DFT results

compound	space group	system	functional	remark	result
4H-SiC	P63mc	interstitial Mo, 4H polytype, charge +2, spin 1, about Cs symmetry	DD-PBE0 on HSE06 geometries	the ground state is unsure	total spin population on the C atoms 0.70 electrons; total spin population on the Mo atoms 1.04 electrons; total spin population on the Si atoms 0.27 electrons
C	Fd-3m	S_C, defect charge +1, electron spin 1/2, point symmetry close to C_3v	DD-PBE0 on HSE06 geometries	-	total spin population on the C atoms 0.64 electrons; total spin population on the S atoms 0.36 electrons